r²SCAN run on Cd1 Ge1 In2 N4 (space group I-42m) finished: bulk modulus = 150 GPa
r²SCAN run on N4 Sc3 Ta1 (space group P6_3/mmc) finished: bulk modulus = 252 GPa
r²SCAN run on Ce1 N6 Nb2 Sr2 (space group I4/mmm) finished: bulk modulus = 149 GPa
r²SCAN run on F6 Mg1 Te1 (space group R-3) finished: bulk modulus = 17 GPa